Calculated properties

Crystal & Symmetry & Case & Functional & Remark & Result \\
\hline
gaseous NbF3Cl2 & - & name: dichlorotrifluoroniobium & ωB97M-V//ωB97X-D3(BJ) & - & contribution of chlorine 3p atomic orbitals to the molecular orbital that loses an electron on vertical ionization 86 %; contribution of fluorine 2p atomic orbitals to the molecular orbital that loses an electron on vertical ionization 12 %; r.m.s. radius of the orbital that loses an electron on vertical ionisation 1.5 Å \\
gaseous Si(O)H2 & - & name: dihydridooxosilicon & ωB97M-V//ωB97X-D3(BJ) & - & ionization energy without geometry relaxation 10.79 eV \\
amorphous form of Ga2O3 & - & Ga atom (neighbours O at 1.94, 1.94, 1.98, 1.99, 2.02 and 2.11 Å; nearest metal Ga at 2.77 Å; 2.63 Å from the defect) at interstitial H (charge 0; as a hydroxyl; nearest metals Ga at 2.1 Å, Ga at 2.5 Å, Ga at 2.6 Å, Ga at 3.0 Å and Ga at 3.0 Å) & LAK on r2SCAN geometries & not checked against measurements; a learned potential made the glass; it may ionize in a larger cell; the isotropic part lacks core polarization; this form is never the stable one in HSE06 & isotropic hyperfine coupling a_iso of gallium-69 87.0 MHz; smallest-magnitude principal value of the ⁶⁹Ga hyperfine tensor 85.0 MHz; ⁶⁹Ga HFC tensor principal value of intermediate magnitude 86.0 MHz; ⁶⁹Ga hyperfine principal value (largest in magnitude) 92.0 MHz \\
dissociation of adsorbed HCO into adsorbed CH and an adsorbed O atom on Si-terminated PtSi(011) (axes b < a < c) & - & - & RPBE//rev-vdW-DF2 & not checked against measurements; the surface itself rearranges & ΔE_rxn (species adsorbed separately) 0.19 eV \\
transition state of the gas-phase reaction CH3C(O)OH + SiH(OSiH3)3 → H2 + Si(OSiH3)3(OC(O)(CH3)) & - & singlet path; second reactant: a molecular model of a hydride; surface modeled: silica & ωB97X-D3(BJ) & - & d(Si–O) of the forming bond 1.82 Å; MBO(Si···O) for the bond being formed 0.72 \\
monoclinic hafnia & P2_1/c & Si–N defect pair (Si_Hf–N_O), charge +2, spin 1/2, on the O site with 3 Hf at a mean 2.08 Å, about C1 symmetry, nucleus: N with 1 O at 1.36 Å, 1 Si at 1.82 Å and 1 Hf at 2.22 Å, part of the defect and with the most spin & DD-PBE0 on HSE06 geometries & - & ¹⁴N isotropic hyperfine coupling constant 37.1 MHz; ¹⁴N anisotropic hyperfine constant b (A∥ = a + 2b) 40.7 MHz; local spin population from Voronoi analysis 0.735 electrons \\
N,N'-diisopropyl-N'',N''-dimethylguanidine adsorbed on α-cristobalite SiO2(101) with 4.9 single silanols per nm² & - & coverage 0.61 per nm², intact & r2SCAN+rVV10 & at best metastable, as a reacted form is lower in r2SCAN+rVV10 & adsorption-induced deformation energy of the surface 0.49 eV; adsorbate preparation energy 0.09 eV; E_int between the deformed adsorbate and surface -1.83 eV; E_ads,nl (nonlocal dispersion part of the adsorption energy) -0.53 eV \\
surface-hydroxylated α-Al2O3(1-102) with both non-bridging (4.1 nm⁻²) and bridging (4.1 nm⁻²) OH & - & band of the bend of OH bonded to Al (5 modes per cell), 1.2 nm² cell & rev-vdW-DF2 & not checked against measurements & IR intensity per cell with the field normal to the surface 82 km/mol \\